Computed values

formula, case, functional, remark, ¹⁷O quadrupolar coupling constant C_Q [MHz], asymmetry ηQ of the quadrupole coupling tensor
amorphous InGaZnO4 of low density (4.75 g/cm³), "O atom (bonded to 1 In and 3 Zn; 3.79 Å from the defect) at an O vacancy holding two H (charge 0; as two H on metals; the missing O was bonded to 2 In and 1 Zn; nearest metals In at 2.1 Å, In at 2.5 Å, Zn at 2.5 Å, Zn at 2.6 Å and Zn at 3.7 Å)", r²SCAN, such values missed their lab check; a learned potential made the glass, 0.60, 0.61